DFT results

Ga3AlAs3N [Pmm2] (at the lattice parameters of Ga3AlP3N) was studied in PBEsol, where its lowest optical-branch frequency at the BZ center (negative for an imaginary mode) equals 52.98 cm-1. AgPdCuSn [I-4m2] was studied in PBEsol, where its compression modulus equals 137 GPa. Within PBEsol, ZnPbSn2P3Sb [P1] (+1% biaxial strain in the (100) plane, other dimensions held) is found to have a lowest optical-branch frequency at the BZ center (negative for an imaginary mode) of 50.46 cm-1. Within PET-MAD-S 1.6 (machine-learned potential), Zr3N2 [R-3m] (+2.4% uniaxial strain along [1-100], other dimensions held) is found to have a lowest optical-branch frequency at the BZ center (negative for an imaginary mode) of 111.1 cm-1.